Computed values

Gd4RuP3 (No. 221) by r²SCAN -> ΔEf -1.1 eV/atom
Y2GeI2 (No. 166) by rev-vdW-DF2 -> ΔEf -1.3 eV/atom
CsNO2 (Imm2) by r2SCAN+rVV10 -> ΔEf -1.0 eV/atom; vs experimental value: CsNO2 (Pm-3m): formation enthalpy = -85 kcal/mol (298 K)
CeN2H2 (P-3m1), no spin by r2SCAN+rVV10 -> ΔEf -0.9 eV/atom
PbMgO3 (No. 148) by r2SCAN+rVV10 -> ΔEf -1.8 eV/atom
YBiF6 (Pmn21) by r²SCAN -> ΔEf -3.5 eV/atom
Pb4SF6 (No. 215) by r²SCAN -> ΔEf -2.1 eV/atom
potassium trichloride (No. 58) by r2SCAN+rVV10 -> ΔEf -1.3 eV/atom
Sc2Mo3Ge4 (Pnma) by r²SCAN -> ΔEf -0.6 eV/atom
W7B2 (No. 65) by r²SCAN -> ΔEf -0.2 eV/atom
Li2PbZn3Cl12 (No. 10) by rev-vdW-DF2 -> ΔEf -1.3 eV/atom
thallium tetrachlorogallate (No. 121) by r2SCAN+rVV10 -> ΔEf -1.4 eV/atom